First-principles data

We ran HSE on the (11-20) surface of InAl3P3Sb (R3m) (6.1 Å film) and found that its γ_surf is 0.8 J m⁻².